{"formula": "VZnHgGa", "sg": "Pmma", "xc": "vdW-DF-cx", "remark": "doubtful: it includes the strain energy of another functional's geometry", "energy relative to the ordered Pmmm structure [meV atom⁻¹]": 7.804}
{"formula": "Cs4AuH3", "sg": "Fmmm", "case": "Fmm2 configuration", "xc": "PBEsol+D3", "remark": "doubtful: it includes the strain energy of another functional's geometry", "energy relative to the ordered Pmmm structure [meV atom⁻¹]": -0.060}